{"formula": "Pd", "sg": "Fm-3m", "case": "Rh on Pd's site at the 1/2⟨110⟩ edge dislocation, Burgers vector 1/2⟨110⟩, line along ⟨112⟩, glide plane (111), one defect per 9.5 Å of line", "xc": "PBEsol", "nearest-neighbor distance of Rh at the dislocation core [angstrom]": 2.58, "net charge of Rh at the dislocation core from Löwdin population analysis [e]": 0.14, "distance from the dislocation core center to the most stable site [angstrom]": 4.2, "excess Voronoi volume of its most stable site in the clean dislocation core [%]": -2.2}
{"formula": "amorphous InGaZnO4 (cooled at 270 K/ps)", "case": "O atom (bonded to 3 In and 1 Zn; 3.85 Å from the defect) at an O vacancy with one H 4.6 Å away (charge +1; as H on metal; the missing O was bonded to 1 In and 3 Zn; the metals nearest to the vacant site are Zn at 1.9 Å, Zn at 2.3 Å, In at 2.6 Å, Zn at 2.9 Å and Ga at 3.2 Å)", "xc": "HSE06 on r2SCAN geometries", "remark": "such values missed their lab check; a learned potential made the glass; includes a lasting rearrangement of the glass", "C_Q (e²qQ/h) of ¹⁷O [MHz]": 1.62}
{"formula": "YAG (Y3Al5O12)", "case": "Cd-on-Y substitution", "xc": "r2SCAN", "shortest Cd–O separation, defect charge 0 [angstrom]": 2.27, "off-center distance of the Cd dopant, charge state 0 [angstrom]": 0.06}
{"formula": "NbN", "sg": "P-6m2", "case": "Cd diffusion via vacancies, on the Nb sublattice, in a pair with one Nb vacancy", "xc": "r2SCAN", "remark": "this method missed its lab check", "diffusion activation energy at constant vacancy concentration [eV]": 2.49}
{"formula": "TiC", "sg": "Fm-3m", "case": "interstitial I (I_i) diffusion, ground state I on a C site with the C atom pushed out, 1 bar each of HI and H2, dilute limit, no compound formation", "xc": "r2SCAN+rVV10 + harmonic transition-state theory on rescaled r2SCAN geometries and vibrations", "remark": "not checked against measurements; the small cell strains the interstitial, raising its energy; the small cell strains the saddle, raising its energy; a lower path may have been missed", "base-10 logarithm of the permeability in atoms per meter per second at 100 °C": -193.7, "base-10 logarithm of the permeability in atoms per meter per second at 400 °C": -99.5, "base-10 logarithm of the permeability in atoms per meter per second at 800 °C": -55.6}
{"formula": "V_P near the HfO2/InP(001) interface with In termination", "case": "site 8.0 Å inside InP from interface 1, where the upper (001) face of InP, terminated by cations, meets HfO2, with 4 In nearest neighbours", "xc": "r2SCAN", "remark": "one site in one model; shallow levels aren't counted", "preferred charge state in the p-type limit (Fermi level at the InP VBM) [e]": 1, "stable charge state at the CBM of InP [e]": -1}
{"formula": "isolated Al adatom at the A-type step (square microfacet) of Mg(0001)", "xc": "transition-state theory on PBEsol with r2SCAN+rVV10's prefactor", "remark": "the same calculation in r2SCAN+rVV10 missed its lab check on barriers; the adatom is metastable, as it's lower once it enters or rearranges the surface", "edge-diffusion jump rate per path along the base of the step at 25 °C [s⁻¹]": 70000, "edge-diffusion jump rate per path along the base of the step at 100 °C [s⁻¹]": 2.7e+06, "edge-diffusion jump rate per path along the base of the step at 250 °C [s⁻¹]": 1.7e+08, "edge-diffusion jump rate per path along the base of the step at 400 °C [s⁻¹]": 1.7e+09}
{"formula": "reaction NiCp2* → Ni(cyclo[CCHCHCHCH])(Cp)* + H* on Ni/Si-terminated NiSi(111) precovered with 7.8 Ni per nm²", "case": "1.54 nm² surface supercell", "xc": "harmonic transition-state theory on optB88-vdW//rev-vdW-DF2", "remark": "the same calculation in rev-vdW-DF2 missed its lab check on clean surfaces' barriers; an adsorbate's ring lies on the surface, and has nearly left its metal; the barrier may be far too high, as the path may not begin at the reactant's lowest pose; may be too fast, as any rise to the separated fragments isn't counted", "decadic logarithm of the forward rate coefficient in s⁻¹ at 200 °C": 1.2, "decadic logarithm of the forward rate coefficient in s⁻¹ at 300 °C": 3.3, "decadic logarithm of the forward rate coefficient in s⁻¹ at 400 °C": 4.9}